Simulation summary

## CuAl2 (copper dialuminide) [I4/mcm], anti-site disordering, S_LRO = 0.74, versus 1 for the ordered crystal and 0 for random site occupancy
DFT-PBEsol results
minimum Cu–Cu nearest-neighbor distance: 2.36 Å
d_min(Cu–Al): 2.34 Å
minimum Al–Al nearest-neighbor distance: 2.48 Å